Q: What does DFT-HSE06 give for V2Ru (P-3m1)?
A: The mean density of states in a window of roughly ±0.2 eV centred on E_F is 0.306 states/eV per atom, the G_H is 120.6 GPa, the E_Hill is 314.9 GPa, the C11 is 420.6 GPa, the C12 is 181.0 GPa and the C13 is 208.2 GPa.

Task: estimate the DFT-r2SCAN result for PdNi5 (P-6m2) (remark: doubtful: the result may have an error that comes from the set-up or the analysis).
Answer: lowest optical-branch frequency at the BZ center (negative for an imaginary mode) -290.1 1/cm

Task: estimate the rev-vdW-DF2 result for AuSnSb2 (Cmmm) (2 GPa) (remark: without LO-TO splitting).
Answer: highest phonon wavenumber at q = 0 (without LO–TO splitting) 139 1/cm

Task: estimate the DFT-PBEsol result for Sc3CoAl3SiGe (P-6).
Answer: isotropic aggregate V_P 7.332 km s⁻¹, v_t (polycrystal) 4.526 km s⁻¹ and Debye temperature from elastic wave velocities 586.2 K

Q: What does rSCAN give for hexagonal CdSe (+3.38% shear deformation between [1-100] and [0001])?
A: The computed E_gap is 1.00 eV.
When unstrained CdSe (wurtzite, P63mc) is measured, the band gap is 1.73 eV.

Task: estimate the PET-OMat-S+D3(BJ) (machine-learned potential) result for SrCa2S3 (P-3m1).
Answer: lowest optical-branch frequency at the BZ center (negative for an imaginary mode) 107.3 1/cm, mean phonon thermal conductivity κ_ph at a temperature of 300 K 9.414 W/(m K), in-plane (⊥ c) lattice thermal conductivity at room temperature 10.32 W/(m K), phonon thermal conductivity along the c-axis at room temperature 7.597 W/(m K) and directionally averaged lattice thermal conductivity at room temperature without isotope scattering 9.698 W/(m K)

Task: estimate the HISS result for Sc2HfPt3 (Immm).
Answer: cell volume per atom 18.5 A^3/atom

Q: What does DFT-HSE06 give for ZrMoN (P4/nmm) (16 GPa)?
A: The mean density of states in a window of roughly ±0.2 eV centred on E_F is 0.301 states/eV per atom.

Task: estimate the WC result for VH (Cccm) (on the lattice of TaH).
Answer: mean density of states in a window of roughly ±0.2 eV centred on E_F 0.522 states/eV per atom and average Fermi velocity 3.025 10⁵ m/s

Q: What does DFT-r2SCAN give for ZnHfBi (P4/nmm)?
A: The mean density of states in a window of roughly ±0.4 eV centred on E_F is 0.411 states/eV per atom.

Q: What does DFT-r2SCAN give for ZrSnS2Se2 (Imm2) (remark: without LO-TO splitting)?
A: The highest phonon wavenumber at q = 0 (without LO–TO splitting) is 324 1/cm.

Q: What does DFT-HSE06 give for YIn2GaN4 (P3m1)?
A: The computed E_gap is 1.64 eV.